Computed values

| formula | space group | functional | remark | residual resistivity per at.% excess Sc in the dilute limit, with Sc_Al antisite defects [μΩ-cm] |
|---|---|---|---|---|
| intermetallic ScAl | Pm-3m, cubic | PBEsol + defect scattering theory | not checked against measurements; may not be converged with the cell's size; it's magnetic in only some functionals | 20.5 |